cubic lithium aluminide [Fd-3m], lithium atoms randomly occupying aluminum lattice sites, 6.2 per 100 lattice sites, or 12% of the Al sites by PBEsol → typical distance from Al to the nearest Al 2.72 Å, typical distance from Al to the nearest Li 2.73 Å, typical distance from Li to the nearest Li 2.70 Å
gaseous Ru3(CO)10(NO)2, from the crystal with space group P21/c, 4 formula units per primitive cell by r²SCAN on an unrelaxed geometry taken from a crystal → energy of the S = 1 state relative to the S = 0 state 91 kJ/mol, energy of the S = 3 state relative to the S = 0 state 534 kJ/mol
Nb2C [P-3m1], r2SCAN structure by r²SCAN + spin-orbit coupling + Boltzmann transport with a constant mean free path (remark: not checked against measurements; the lattice has imaginary phonons at 295 K in one or more functionals) → transverse orbital magnetoresistance Δρ/ρ (averaged over three axes, with field times mean free path at 100 T nm) 2.5 %, transverse orbital magnetoresistance Δρ/ρ (averaged over three axes, with field times mean free path at 1000 T nm) 86 %, longitudinal orbital magnetoresistance Δρ/ρ (averaged over three axes, with field times mean free path at 100 T nm) 1.6 %, longitudinal orbital magnetoresistance Δρ/ρ (averaged over three axes, with field times mean free path at 1000 T nm) 40 %
unsupported 5-cation-layer (111) slab cleaved from ferroelectric o-ZrO2 (Pca21), polar axis c, with 1 HF taken up on each face per 46 Å² cell by r²SCAN+rVV10 (remark: not checked against measurements; includes the effect of the field from its faces' net charge; it may have no barrier to the lower form; only metastable) → excess stress per face along the cell's 7.17 Å edge (positive if tensile) 0.93 N/m, excess stress per face perpendicular to the cell's 7.17 Å edge (positive if tensile) 1.51 N/m, magnitude of the shear excess stress per face along the cell's 7.17 Å edge 0.13 N/m
gaseous CuCl(NMe3), name: chloro(trimethylamine)copper by ωB97M-V//ωB97X-D3(BJ) → change in the cation's energy on relaxing from the neutral's geometry -0.13 eV
hydroxylated β-Ga2O3(010) with a terminal-OH coverage of 5.8 per nm² and a bridging-OH coverage of 5.8 per nm², reaction O-H* + SnI4 → O-SnI3* + HI (first ligand exchange), 1.37 nm² cell by transition-state theory on r²SCAN+rVV10 (remark: this method missed its lab check on barriers; a higher saddle may lie on the way; the products lie above the transition state) → log10 of the rate constant of crossing the barrier in s⁻¹ (from an intermediate, 100 °C) 1.8, log10 of the rate constant of crossing the barrier in s⁻¹ (from an intermediate, 200 °C) 4.2, log10 of the rate constant of crossing the barrier in s⁻¹ (from an intermediate, 300 °C) 5.8, log10 of the rate constant of crossing the barrier in s⁻¹ (from an intermediate, 400 °C) 6.9
the reactant complex of the gas-phase protolysis RhCl(CO)2 + (CH3)3CNH2 → Rh((CH3)3CNH)(CO)2 + HCl, singlet by ωB97X-D3(BJ) → H-Cl distance (bond that the reaction forms) 2.45 Å, H-Cl Mayer bond order (bond that the reaction forms) 0.06
bare Mo(110), reaction C4H10N* → C4H9N + H* at a full inhibitor layer of butylamine (bound by BuNH2 → C4H10N* + ½ H2; 5.9 per nm²), 1.54 nm² cell by transition-state theory on r²SCAN+rVV10 (remark: this method missed its lab check on layers' densities and losses) → Arrhenius activation energy of desorption of the gaseous product (250 °C) 2.19 eV, log10 of the prefactor of desorption of the gaseous product in s⁻¹ (250 °C) 19.4, log10 of the rate constant of desorption of the gaseous product in s⁻¹ (250 °C) -1.7
substitutional gold on an tantalum site in a-Ta75Si25, mean over sites by r2SCAN (remark: a learned potential made the glass) → Bader charge of Au -1.46 e, Bader volume of Au 21.1 Å³, magnetic moment of Au 0.0 μB, distance from Au to its nearest atom 2.45 Å
Ga-Zn-O in the amorphous phase (Ga:Zn at. ratio 5:1), O atom (bonded to 3 Ga; 3.51 Å from the defect) at interstitial H (charge +1; as a hydroxyl; nearest metals Ga at 2.4 Å, Zn at 2.4 Å, Ga at 2.6 Å, Ga at 3.1 Å and Ga at 3.2 Å) by HSE06 on r²SCAN geometries (remark: such values missed their lab check; a learned potential made the glass) → quadrupole coupling C_Q of ¹⁷O 5.38 MHz
wurtzite Al0.75Sc0.25N with As on 2.08% of the anion sites, stress-free, one quasi-random Al36Sc12N47As cell, single domain by PBEsol (remark: the same calculation in r2SCAN+rVV10 missed its lab check) → piezoelectric constant d33 16.4 pm/V, piezoelectric constant d31 -6.0 pm/V, piezoelectric constant d15 -2.8 pm/V, piezoelectric constant d33,f of a clamped film (along c) 9.94 pm/V
amorphous HfO2 with 6.7 OH per nm², reaction [C4H9S]* + HfCp(NMe2)3 → NMe2* + [C4H9S]Hf(C5H5)(NMe2)2 (HfCp(NMe2)3 = (cyclopentadienyl)tris(dimethylamido)hafnium) at a full inhibitor layer of butanethiol (bound by BuSH + OH* → C4H9S* + H2O; 3.3 per nm²), 1.19 nm² cell by r²SCAN+rVV10 (remark: not checked against measurements; from a constrained structure, not a true saddle; one patch of a glass that a learned potential made) → transition-state energy (relative to the separated reactants) 0.52 eV, activation barrier (from the adsorbed state) 1.37 eV
non-crystalline SiO2 with 4.1 surface OH groups per square nanometer, Mo(C6H6)2 adsorbed, 1.45 nm² cell by transition-state theory on ωB97M-V//r²SCAN+rVV10 (remark: not checked against measurements; a structure isn't fully relaxed; one patch of a glass that a learned potential made; the slab has a lower form) → Arrhenius activation energy of molecular desorption (250 °C) 1.00 eV, log10 of the rate constant of molecular desorption in s⁻¹ (150 °C) 4.8, log10 of the rate constant of molecular desorption in s⁻¹ (250 °C) 7.1, log10 of the rate constant of molecular desorption in s⁻¹ (350 °C) 8.6, log10 of the rate constant of molecular desorption in s⁻¹ (450 °C) 9.7
amorphous In-Ga-Zn oxide (In:Ga:Zn = 2:1:1), O atom (neighbours Zn at 1.99 Å (which has 4 O), In at 2.16 Å (6 O), In at 2.19 Å (5 O), Ga at 2.21 Å (5 O); 3.92 Å from the defect) at an O vacancy holding one H (charge 0; as H on metal; the missing O was bonded to 3 In and 1 Zn; nearest metals In at 1.8 Å, Zn at 2.1 Å, In at 2.2 Å, In at 2.4 Å and Ga at 3.3 Å) by r2SCAN (remark: not checked against measurements; a learned potential made the glass; it may ionize in a larger cell; this form is never the stable one in HSE06) → isotropic ¹⁷O hyperfine coupling -77.0 MHz, principal ¹⁷O hyperfine value (smallest in size) -61.0 MHz, principal ¹⁷O hyperfine value (middle in size) -61.0 MHz, principal ¹⁷O hyperfine value (largest in size) -108 MHz
dissociation of adsorbed RhCl3 into adsorbed RhCl2 and an adsorbed Cl atom on Si-terminated MnP-type RhSi(011) (axes b < a < c) by optB88-vdW//rev-vdW-DF2 (remark: the same calculation in rev-vdW-DF2 missed its lab check; the barrier may be too low, as DFT didn't follow the whole path; it probably has a faster way to split) → activation barrier from the adsorbed reactant 0.39 eV, energy of the transition state relative to the gas-phase reactant -4.44 eV
gaseous CH2NMe2⁺, singlet, cation of: dimethylaminomethyl radical by ωB97X-D3(BJ) → shortest C-H bond length 1.085 Å, longest C-H bond length 1.090 Å, shortest C-N bond length 1.270 Å, longest C-N bond length 1.474 Å
the reaction BF2* → BF* + F* on Ir(111) by RPBE//rev-vdW-DF2 → activation barrier from the adsorbed reactant 1.08 eV
Si(100)-2×1:H, with a single H on every dimer atom, reaction Si-H* + B2H6 → Si-B2H5* + H2, 1.18 nm² cell, gas at 10 Pa by transition-state theory on ωB97M-V//r²SCAN+rVV10 (remark: r2SCAN+rVV10 missed its lab check on sticking probabilities; a lower path may exist; other bonds change too) → log10 of the net rate per site in s⁻¹, ignoring competing reactions (150 °C) -15.9, log10 of the net rate per site in s⁻¹, ignoring competing reactions (250 °C) -12.4, log10 of the net rate per site in s⁻¹, ignoring competing reactions (350 °C) -10.0, log10 of the net rate per site in s⁻¹, ignoring competing reactions (450 °C) -8.2
low-density a-InGaZnO4 (ρ = 4.75 g/cm³), In atom (bonded to 5 O at 2.08 to 2.26 Å), defect-free, quenched sample 7 by LAK on r²SCAN geometries (remark: such values missed their lab check, which had only other elements; a learned potential made the glass) → quadrupole coupling C_Q of ¹¹⁵In 212 MHz
gas-phase reaction AlEt3(NH2Me) → AlEt3 + MeNH2 by a collision-limit estimate on CCSD(T)//PBE0-D3(BJ) (remark: not checked against measurements) → log10 of an upper bound on the high-pressure rate constant in s⁻¹ (200 °C) 5.8, log10 of an upper bound on the high-pressure rate constant in s⁻¹ (300 °C) 8.0, log10 of an upper bound on the high-pressure rate constant in s⁻¹ (400 °C) 9.5
gas-phase ion-pair formation e⁻ + i-C3F7 → C3F6⁺ + F⁻ + e⁻, parent molecule: heptafluoroisopropyl radical by B2GP-PLYP-D3(BJ)//ωB97X-D3(BJ) (remark: not checked against measurements) → thermochemical threshold energy at 0 K 9.83 eV
In-Ga-Zn oxide (amorphous, 2:3:1 metal atomic ratio), In atom (bonded to 6 O; 3.74 Å from the defect) at an O vacancy holding one H (charge -1; as H on metal; the missing O was bonded to 1 In and 2 Ga; nearest metals Ga at 1.6 Å, Ga at 2.2 Å, In at 2.5 Å, Ga at 2.7 Å and Ga at 3.5 Å) by LAK on r²SCAN geometries (remark: such values missed their lab check, which had only other elements; a learned potential made the glass; it may ionize in a larger cell; metals trap two of the electrons, and in HSE06 such forms are almost never as stable as charge +1) → quadrupole coupling C_Q of ¹¹⁵In 303 MHz
NH2/NH-terminated amorphous Si3N4 (4.3 NH2/nm², 4.3 NH/nm²), reaction N-H* + Mo(NMe2)4 → N-Mo(NMe2)3* + HNMe2 (Mo(NMe2)4 = tetrakis(dimethylamido)molybdenum), 1.16 nm² cell, gas at 10 Pa by transition-state theory on ωB97M-V//r²SCAN+rVV10 (remark: r2SCAN+rVV10 missed its lab check on sticking probabilities; its edge-sharing tetrahedra may be unusually reactive; one patch of a glass that a learned potential made; the slab has a lower form) → log10 of the reaction probability per collision (250 °C) -5.3
aqueous half-reaction [PtCl(OH)3(H2O)2] + 2 H⁺ + 2 e⁻ ⇌ [PtCl(OH)(H2O)2] + 2 H2O by DLPNO-CCSD(T)/CBS//B3LYP-D4 plus ωB97M-V/SMD solvation with no outer waters (remark: the same calculation in ωB97M-V/SMD missed its lab check; the method's mean absolute error on like measurements is 0.29 V) → standard reduction potential vs SHE 1.13 V
monoclinic Ru4Al13 [C2/m] by rev-vdW-DF2 → volume 15.3 Å³/atom
amorphous Al2O3 on amorphous InGaZnO4, O atom (bonded to 1 Al at 1.80 Å, 1 Ga at 1.83 Å and 1 In at 2.14 Å; 2.6 Å from the defect's centre; 0.4 Å into the amorphous Al2O3 from the interface) at an O vacancy with added F (charge +1; 2.3 Å into the amorphous Al2O3 from the interface) in a stack by HSE06 ΔSCF (remark: atoms' shifts narrowly missed their lab check; one small model of the interface) → core-level O 1s binding-energy shift (relative to the same atom without the defect) 0.47 eV
(010)-oriented monoclinic HfO2 between two (001)-oriented TiN electrodes, Ti on Hf's site (3.3 Å into the monoclinic HfO2(010) from the electrode's outer plane; nearest its centre are Ti at 0.0 Å, O at 1.8 Å and O at 1.8 Å) in a stack by PBEsol on r²SCAN geometries (remark: atoms' shifts narrowly missed their lab check; one small model of the interface; the stack has a lower, rebuilt form; includes a wider rearrangement of the stack) → initial-state Hf 4f binding-energy shift caused by the defect (one atom 3.6 Å from the defect's centre, the higher in value of 2 sorts there) 0.17 eV, initial-state Hf 4f binding-energy shift caused by the defect (one atom 3.7 Å from the defect's centre) 0.43 eV, initial-state O 1s binding-energy shift caused by the defect (one atom 3.7 Å from the defect's centre, the lower in value of 2 sorts there) -0.09 eV, initial-state O 1s binding-energy shift caused by the defect (one atom 3.7 Å from the defect's centre, the higher in value of 2 sorts there) -0.03 eV
4H-silicon carbide [P6_3mc], nitrogen–nitrogen defect pair (N_i–N_i), 4H polytype, charge +1, spin 1/2, about C1 symmetry, nucleus: N with 2 C at 1.42 to 1.43 Å and 1 Si at 1.67 Å, part of the defect and with the most spin by HSE06 (remark: this charge is never the stable one) → isotropic ¹⁴N hyperfine coupling a 11.4 MHz, axial ¹⁴N hyperfine coupling b (A∥ = a + 2b) 12.9 MHz, quadrupole coupling eQVzz/h of ¹⁴N 3.25 MHz, field-gradient asymmetry η 0.21, net spin on the atom (in its Voronoi cell) 0.216 electrons, net s spin on the atom (in its PAW sphere) 0.007 electrons
gaseous GaMe2(hfac), name: (hexafluoroacetylacetonato)dimethylgallium by binary-encounter-Bethe (BEB) theory on Hartree-Fock orbitals with an ωB97M-V threshold (remark: not checked against measurements) → peak total electron-impact ionization cross section 22.8 Å², electron energy at the peak of the ionization cross section 101 eV
orthorhombic disilicon dinitride oxide [Cmc2_1], oxygen vacancy (V_O), net spin 1 μB at charge +1 and 0 μB at charge 0 by DD-r²SCAN (remark: one charge is never the lowest (negative U); such values missed their lab check) → vertical emission energy if radiative (electron capture at charge +1) 4.09 eV, vertical photoionization energy (electron release from charge 0) 7.63 eV, vertical emission energy if radiative (hole capture at charge 0) 0.42 eV, vertical photoionization energy (hole release from charge +1) 3.96 eV
gaseous WS⁻, quartet, anion of: tungsten monosulfide by B2GP-PLYP-D3(BJ)//ωB97X-D3(BJ) (remark: a ground state's spin is unsure; spin-contaminated) → electronic energy of the sextet relative to the quartet 0.19 eV
reaction RhF6(g) + 2 NH3(g) → Rh(s) + N2(g) + 6 HF(g) by RPBE//rev-vdW-DF2 (remark: this method missed its lab check, putting depositions too far uphill) → electronic reaction energy -5.74 eV, reaction free energy with each gas at 1 bar (200 °C) -8.65 eV, reaction free energy with each gas at 1 bar (300 °C) -9.20 eV, reaction free energy with each gas at 1 bar (400 °C) -9.76 eV